## Cl8 In2 Pb3 (C2/m)
r2SCAN+rVV10 results
electrons per atom (filled shells, Pb 6s): 2.0
band centre from the valence band top (filled shells, Pb 6s): -6.92 eV
electrons per atom (filled shells, Pb 6p): 1.2
electrons per atom (filled shells, In 5s): 1.9
band centre from the valence band top (filled shells, In 5s): -2.22 eV
electrons per atom (filled shells, In 5p): 0.8

## Ti3Nb3Ge4 (Amm2)
r²SCAN results
electrons per atom (filled shells, Ti 3d): 3.0
band centre from the Fermi level (filled shells, Ti 3d): -1.86 eV
electrons per atom (filled shells, Nb 4d): 4.3
band centre from the Fermi level (filled shells, Nb 4d): -2.15 eV
electrons per atom (filled shells, Ge 4s): 1.3
band centre from the Fermi level (filled shells, Ge 4s): -9.58 eV

## Gd2CuO4 (gadolinium copper oxide) (Cmce)
r²SCAN results
electrons per atom (filled shells, O 2p): 4.9
band centre from the valence band top (filled shells, O 2p): -2.50 eV

## Au4 Mg2 Sn1 Y1 (R-3m)
r²SCAN results
electrons per atom (filled shells, Sn 5p): 3.3
band centre from the Fermi level (filled shells, Sn 5p): -3.51 eV

## MgNbOsGa (F-43m)
r²SCAN results
electrons per atom (filled shells, Ga 4p): 2.8
band centre from the valence band top (filled shells, Ga 4p): -3.38 eV

## Cu4 Pd3 Pt2 (C2/m)
r²SCAN results
electrons per atom (filled shells, Pd 4d): 9.4
band centre from the Fermi level (filled shells, Pd 4d): -2.72 eV
electrons per atom (filled shells, Pt 5d): 9.2
band centre from the Fermi level (filled shells, Pt 5d): -2.86 eV
electrons per atom (filled shells, Cu 3d): 9.7
band centre from the Fermi level (filled shells, Cu 3d): -2.19 eV

## Al1 Pt2 Y1 Zn1 (I-4m2)
r²SCAN results
electrons per atom (filled shells, Al 3p): 2.4
band centre from the Fermi level (filled shells, Al 3p): -3.98 eV

## I1 Na3 O4 (Pmn21)
r²SCAN results
electrons per atom (filled shells, I 5p): 2.3
band centre from the valence band top (filled shells, I 5p): -5.58 eV
electrons per atom (filled shells, O 2p): 5.1
band centre from the valence band top (filled shells, O 2p): -2.44 eV

## Ac1 Ge2 Ir1 Ru1 (I-4m2)
r²SCAN results
electrons per atom (filled shells, Ac 6d): 2.1
band centre from the Fermi level (filled shells, Ac 6d): -3.51 eV
electrons per atom (filled shells, Ac 5f): 0.5
band centre from the Fermi level (filled shells, Ac 5f): -3.64 eV
electrons per atom (filled shells, Ru 4d): 7.4
band centre from the Fermi level (filled shells, Ru 4d): -2.45 eV

## SrLaBi (I4/mmm)
r2SCAN+rVV10 results
electrons per atom (filled shells, La 5d): 2.4
band centre from the Fermi level (filled shells, La 5d): -1.41 eV
electrons per atom (filled shells, La 4f): 0.1
band centre from the Fermi level (filled shells, La 4f): -1.12 eV
electrons per atom (filled shells, Bi 6s): 1.7
band centre from the Fermi level (filled shells, Bi 6s): -10.86 eV

## Ca3 Ge1 In3 Pd2 (P-62m)
r²SCAN results
electrons per atom (filled shells, Pd 4d): 9.6
band centre from the Fermi level (filled shells, Pd 4d): -2.88 eV
electrons per atom (filled shells, In 5s): 1.4
band centre from the Fermi level (filled shells, In 5s): -5.25 eV
electrons per atom (filled shells, In 5p): 2.3
band centre from the Fermi level (filled shells, In 5p): -2.49 eV

## Y3Ir2Sn4 (C2/m)
r²SCAN results
electrons per atom (filled shells, Sn 5p): 2.8
band centre from the Fermi level (filled shells, Sn 5p): -3.04 eV